Cd3Sn5O8 [Fmm2] / PBE / density of states within about 0.4 eV of the Fermi energy 0.145 states/eV per atom
monoclinic RuCoNi2Si8 [P2/m], -3% biaxial (001) strain at constant perpendicular cell length / PBE / density of states within about 0.4 eV of the Fermi energy 0.226 states/eV per atom
monoclinic Si2CGe [Cm], uniaxial ε_[100] = +2.4%, ε⊥ = 0 / LDA / density of states within about 0.4 eV of the Fermi energy 0.150 states/eV per atom / strain energy 6.880 meV/atom / σ (uniaxial, tension positive) 5.969 GPa
Nb4AlC3 [P63/mmc], at 8 GPa / WC / density of states within about 0.4 eV of the Fermi energy 0.284 states/eV per atom
Hf5Zr3Si8 [C2] / vdW-DF-cx / density of states within about 0.4 eV of the Fermi energy 0.314 states/eV per atom
hexagonal TiCo6Ge3Si3 [P-6m2], at a pressure of 6 GPa / PBEsol / density of states within about 0.4 eV of the Fermi energy 0.705 states/eV per atom / spin polarisation near the Fermi level -0.75 % / largest single-site spin moment (m_max) 0.241 Bohr magnetons
YVAs2 [P4/mmm], +3% biaxial strain in the (001) plane / PBEsol / density of states within about 0.4 eV of the Fermi energy 0.818 states/eV per atom / largest single-site spin moment (m_max) 1.988 Bohr magnetons / strain energy 24.28 meV/atom / avg. in-plane stress (+ = tension) 5.991 GPa
monoclinic Zr3CoNi4Si4 [Pm], in the unit cell of Ti3CoNi4Si4 / PBE / density of states within about 0.4 eV of the Fermi energy 0.613 states/eV per atom